Computed values

Si–Co–Si-terminated CoSi2(111) dosed from the pristine state to 0.9 adsorbed S per nm², reaction 1/2 S2(g) → S(surface), periodic surface cell, 1.10 nm² in area by rev-vdW-DF2//r2SCAN+rVV10 (remark: not checked against measurements) => mean reaction energy (from zero up to this coverage) -1.89 eV
α-cristobalite SiO2(101) with 4.9 single silanols per nm², band of the O-H stretch of OH bonded to Hf (the 2nd highest in wavenumber of 3 such; one mode per cell) at the reacting site after the step O-Hf(C5H5)(OH)2* + H2O → O-Hf(OH)3* + CpH (earlier: HfCp(NMe2)3 binds at O-H and loses NMe2 as HNMe2, then H2O replaces the grafted group's NMe2 with OH, releasing HNMe2 (twice)), 1.6 nm² cell by rev-vdW-DF2 (remark: the product may have lower forms) => mean length of the stretching bonds 0.968 Å
tantalum nitride (TaN) in P-62m, No. 189, C bound to the N vacancy, C coordinated by 5 Ta, vacancy formation energy included, referenced to diamond and elemental N by DFT-r2SCAN (remark: not checked against measurements) => solution energy (without zero-point energy) 1.26 eV
hydroxylated (0001) slab of hexagonal La2O3 (OH coverage: 10.0 nm⁻²), surface O atom (bonded to H and La, and to Ta of the adsorbate; donating an H bond to O; 0.3 Å above the adsorbate-free surface's top heavy atom) beside the adsorbed product of the step O-Ta(NMe2)4* + H2O → O-Ta(NMe2)3(OH)* + HNMe2 (earlier: Ta(NMe2)5 binds at O-H and loses NMe2 as HNMe2), areal coverage of 0.83 per square nanometer by r2SCAN+rVV10 (remark: one of several forms of this termination; the surface is metastable, as it has a lower form; the product may have lower forms) => bond length O-H 0.97 Å, bond length O-La 2.49 Å, bond length O-Ta (to the adsorbate) 2.11 Å, hydrogen-bond length from H to its acceptor (donated to O) 2.09 Å
bare AlAs(001)-c(4×4)β, reaction In(CH3)3(g) → In(CH3)2* + CH3* (dissociative adsorption) at the two atoms of one dimer (bare As and bare As), the dimer sits at the centre of its block, 1.28 nm² lateral cell by r2SCAN+rVV10 (remark: other bonds change too; the saddle covers only part of the step) => zero-point correction to the activation barrier (from the adsorbed state) 0.02 eV, zero-point correction to the transition-state energy (relative to the separated reactants) 0.03 eV
bulk GaN (P63mc) in which titanium occupies 6.25% of the gallium positions (impurity density 2.7×10²¹ cm⁻³), neutral dopant superlattice, lattice fixed at the undoped r2SCAN value, Cs site, without SOC by LAK on r2SCAN geometries (remark: the same calculation in HSE06 missed its lab check; another form is close in energy, and other methods may prefer it; dopant states pin the Fermi level, so the carrier count is an estimate) => optical effective mass along c (undoped host with as many electrons in rigid bands) 0.261 m_e, optical effective mass perpendicular to c (undoped host with as many electrons in rigid bands) 0.290 m_e
reaction IrCp(CO)2* → Ir(CO)2* + (Cp)* on Ir(111) precovered with 3.7 NH per nm², slab area 1.61 × 10⁻¹⁴ cm² per cell by r2SCAN+rVV10//rev-vdW-DF2 (remark: the same calculation in rev-vdW-DF2 missed its lab check on clean surfaces' barriers; an adsorbate's ring lies on the surface, and has nearly left its metal; the layer has a lower arrangement that the search missed; the search may have missed a lower arrangement of the layer) => activation barrier from the adsorbed reactant 0.49 eV
magnesium cadmium telluride (Mg3CdTe4) in P-43m, No. 215, K substituting for Cd (K_Cd), ordered phase of the alloy by r2SCAN+rVV10 => unpaired electrons (charge 0) 1, unpaired electrons (charge -1) 0.0